DFT results

Pca2₁ Hf0.5Zr0.5O2 with 12.5% Ti on the cation sites, (111) film at +2% biaxial strain, one quasi-random Hf14Zr14Ti4O64 cell, lowest unconstrained path found for polarization reversal in 32 formula units
functional: DFT-PBEsol
remark: not checked against measurements
energy barrier for polarization reversal: 24.8 meV per formula unit

polar orthorhombic (Pca21) ZrO2 with Ta on 6.25% of the cation sites and N on 3.12% of the anion sites, stress-free, one quasi-random Zr30Ta2O62N2 cell, uniform polarization reversal with the polar and spacer layers swapping roles
functional: HSE06 on r2SCAN+rVV10 geometries
remark: not checked against measurements; the band's highest image may be no saddle; may be too low, as this method's own top may lie elsewhere; another path to the same state is lower
energy barrier for polarization reversal: 36.6 meV per formula unit

wurtzite ZnS with Ca on 33.3% of the cation sites, stress-free, one quasi-random Zn32Ca16S48 cell, uniform polarization reversal through the layered hexagonal structure
functional: HSE06 on r2SCAN+rVV10 geometries
remark: not checked against measurements
energy barrier for polarization reversal: 143.4 meV per formula unit

polar orthorhombic (Pca21) Hf0.5Zr0.5O2 with Ba on 3.12% of the cation sites and compensating vacancies on 1.56% of the O sites, (111) film at +1% biaxial strain, one quasi-random Zr16Hf15BaO63 cell, uniform polarization reversal with the polar and spacer layers swapping roles
functional: DFT (r2SCAN)
remark: not checked against measurements; the band's highest image may be no saddle; another path to the same state is lower
energy barrier for polarization reversal: 60.9 meV per formula unit

wurtzite Al0.67Sc0.33N with Y on 16.7% of the cation sites, (0001) film at -1% biaxial strain, one quasi-random Al24Sc16Y8N48 cell, lowest unconstrained path found for polarization reversal in 48 formula units
functional: DFT (LDA)
remark: not checked against measurements
energy barrier for polarization reversal: 48.2 meV per formula unit

wurtzite AlN with Nd on 4.17% of the cation sites, stress-free, one quasi-random Al46Nd2N48 cell, uniform polarization reversal through the layered hexagonal structure
functional: DFT (r2SCAN)
remark: not checked against measurements
energy barrier for polarization reversal: 262.1 meV per formula unit
total energy change on polarization reversal with the dopant configuration frozen: 0.0 meV per formula unit
Ps along c (ΔP/2): 131.4 μC cm⁻²

polar orthorhombic (Pca21) ZrO2 with Ca on 3.12% of the cation sites and W on 3.12% of the cation sites, stress-free, one quasi-random Zr30CaWO64 cell, lowest unconstrained path found for polarization reversal in 32 formula units
functional: HSE06 on r2SCAN+rVV10 geometries
remark: not checked against measurements
energy barrier for polarization reversal: 14.7 meV per formula unit

beryllium-doped ZrO2 in the polar Pca2_1 phase, Be on 3.12% of cation sites with compensating V_O on 1.56% of O sites, (111) film at 0% biaxial strain, one quasi-random Zr31BeO63 cell, uniform polarization reversal through the tetragonal structure
functional: DFT (r2SCAN)
remark: not checked against measurements
energy barrier for polarization reversal: 22.7 meV per formula unit
total energy change on polarization reversal with the dopant configuration frozen: 4.8 meV per formula unit
Ps along c (ΔP/2): 47.1 μC cm⁻²